Task: estimate the DFT-PBE result for InGa2N3 (space group Cm, monoclinic).
Answer: atomic volume 13.1 Å³ per atom

Task: estimate the MACE-MPA-0+D3(BJ) (machine-learned potential) result for MgZn5O6 (space group R3, rhombohedral) (+3% biaxial strain in the (10-10) plane).
Answer: atomic volume 12.4 Å³ per atom